| Formula | Symmetry | System | Theory | VBM depth below vacuum [eV] |
|---|---|---|---|---|
| Hf3N4 | R-3m, #166 | (10-11) facet, 14.6 Å slab | optB88-vdW | 5.41 |
| In2GaP2Sb | I-4m2, #119 | (100) facet, 10.5 Å slab | r2SCAN+rVV10 | 4.73 |
| KTaN2 | I-42d, #122 | (110) facet, 6.1 Å slab | PBEsol | 3.47 |
| TlInF3 | C2/m, #12 | (110) facet, 8.4 Å slab | vdW-DF-cx | 5.98 |